Computed values

formula; case; method; remark; La(attacked)–O(leaving) distance [Å]; La–O_mol distance at the attacked La [Å]; distance between the O of the molecule and the transferred H [Å]; distance between the leaving-group oxygen and the transferring hydrogen [Å]
La2Hf2O7 (amorphous); reaction La-O + H2O → La-OH + H-O of one molecule with one La-O bond, at one 2.5 Å bond picked for a low product, with the attacked La bonded to 7 O, and the leaving O to 2 Hf and 1 La at angles of 105° and 108° to the bond, in the product; r2SCAN+rVV10; "a learned potential made the glass; other bonds change too; the attacked bond doesn't fully break"; 2.71; 2.65; 3.60; 1.00